Crystal; Space group; Theory; Remark; Formation energy from the elements [eV atom⁻¹]
SnCa8GeP2; I4/mmm, No. 139; WC; doubtful: it includes the strain energy of another functional's geometry; -0.79